Crystal, System, Method, Remark, Soft-mode frequency along a [cm-1], Soft-mode frequency along b [cm-1], Soft-mode frequency along c [cm-1], Soft-mode share of the ionic permittivity along a, Soft-mode share of the ionic permittivity along b, Soft-mode share of the ionic permittivity along c
RP-structured Ba₄Hf₃O₁₀, "film orientation: (001), biaxial strain: 0%, space group: I4/mmm, axes: ideal Ruddlesden-Popper cell with a ≤ b", r²SCAN+rVV10, this method missed its lab check; r2SCAN+rVV10 missed a lab check of how strain shifts anatase's soft mode, 114, 114, 126, 0.35, 0.35, 0.29
perovskite-structured KTaO₃, "(110) film at 0% biaxial strain, space group Pm-3m, pseudocubic axes a ≤ b", r²SCAN+rVV10, this method missed its lab check; r2SCAN+rVV10 missed a lab check of how strain shifts anatase's soft mode; the soft mode is very sensitive to the pseudopotentials, 87, 87, 89, 0.95, 0.95, 0.95
"V-substituted TiO₂ (rutile phase, 4 V replacing Ti, 1 Ti vacancy, 12 f.u. cell)", "energetically most favorable arrangement found, stress-free (P1), referred to the ideal rutile cell with a ≤ b", DFT (LDA), "the same calculation in r2SCAN+rVV10 missed its lab check; the cell is polar, so this may be a frozen ferroelectric's response; undoped rutile TiO2 comes out much too soft", 54, 54, 116, 0.17, 0.27, 0.16
anatase TiO₂ co-doped with 1 Mg and 1 W on Ti sites per 16 formula units, "energetically preferred among the configurations studied, free of stress, space group No. 25 (Pmm2), a ≤ b (ideal anatase host axes)", DFT-PBEsol, the same calculation in r2SCAN+rVV10 missed its lab check, 118, 223, 309, 0.19, 0.18, 0.13
anatase TiO₂ co-doped with 2 Zn and 4 Sb on Ti sites per 12 formula units, "lowest arrangement found, stress-free, space group Cc, the ideal anatase cell's axes a ≤ b", DFT-PBEsol, the same calculation in r2SCAN+rVV10 missed its lab check, 106, 92, 366, 0.10, 0.15, 0.19
RP-structured Ba₃Hf₂O₇, "(001) film at -2% biaxial strain, space group Ccce, the ideal Ruddlesden-Popper cell's axes a ≤ b", DFT-PBEsol, the same calculation in r2SCAN+rVV10 missed its lab check; r2SCAN+rVV10 missed a lab check of how strain shifts anatase's soft mode, 114, 114, 133, 0.15, 0.15, 0.23
rutile-type TiO₂ with 1 W on the Ti sublattice and 2 N on the O sublattice per 16-formula-unit cell, "most stable configuration found, relaxed to zero stress, Fmm2, undistorted rutile cell axes a ≤ b", DFT (LDA), "the same calculation in r2SCAN+rVV10 missed its lab check; the cell is polar, so this may be a frozen ferroelectric's response; undoped rutile TiO2 comes out much too soft", 54, 54, 79, 0.35, 0.35, 0.40